Within PBEsol, Ca4 Ge1 O12 Si1 Ti2 in I4/mmm, #139 is found to have a highest zone-centre vibration of the computed cell of 933.2 cm⁻¹.
Br5 Cl1 Rb2 Te1 in I4mm, #107 was studied in r2SCAN, where its highest zone-centre vibration of the computed cell equals 240.9 cm⁻¹.
Within PBE, hafnium titanate in P2/c, #13 is found to have a highest zone-centre vibration of the computed cell of 790.5 cm⁻¹.
Within PET-OMat-S (machine-learned potential), In2 Sb1 Sc1 Se3 Te3 in Imm2, #44 is found to have a highest zone-centre vibration of the computed cell of 233.9 cm⁻¹.
Within MACE-MPA-0 (machine-learned potential), ZrTa3C4 in Pm-3m is found to have a highest zone-centre vibration of the computed cell of 643.1 cm⁻¹ and an energy of mixing from TaC and ZrC in the Fm-3m structure of -26.89 meV/atom.
Mg1 O2 Zn1 in P4/mmm, #123 was studied in MACE-MPA-0+D3(BJ) (machine-learned potential), where its highest zone-centre vibration of the computed cell equals 481.3 cm⁻¹ and its energy of mixing from MgO and ZnO in the Fm-3m structure equals -6.519 meV/atom.
S1 Se1 Zn2 in P-4m2, #115 was studied in Stillinger-Weber (force field), where its highest zone-centre vibration of the computed cell equals 440.4 cm⁻¹ and its energy of mixing from ZnS and ZnSe in the F-43m structure equals 10.14 meV/atom.
Al2AsP in P21/m was studied in LAK, where its highest zone-centre vibration of the computed cell equals 434.6 cm⁻¹.
Within MACE-MPA-0 (machine-learned potential), As1 Mn2 O8 P1 in Amm2, #38 is found to have a highest zone-centre vibration of the computed cell of 920.9 cm⁻¹.
Hf2 O12 Pb4 Sn1 Ti1 in Imm2, #44 was studied in MACE-MPA-0 (machine-learned potential), where its highest zone-centre vibration of the computed cell equals 783.9 cm⁻¹ and its energy of mixing from Pb2HfTiO6 and Pb2HfSnO6 in the Amm2 structure equals -1.384 meV/atom.
Within MACE-MPA-0 (machine-learned potential), C3 N1 Nb4 in Pm-3m, #221 is found to have a highest zone-centre vibration of the computed cell of 544.8 cm⁻¹.
Hg4 S1 Te3 in P-43m, #215 was studied in PBEsol, where its highest zone-centre vibration of the computed cell equals 217.6 cm⁻¹ and its energy of mixing from HgTe and HgS in the F-43m structure equals 22.43 meV/atom.